Simulation summary

Task: estimate the r2SCAN+U result for NaMoO3 (P-1).
Answer: max. atomic moment 0.62 Bohr magnetons, μ_0M 0.00 T and magnitude of the spin polarisation of the Fermi-level density of states 0.0 %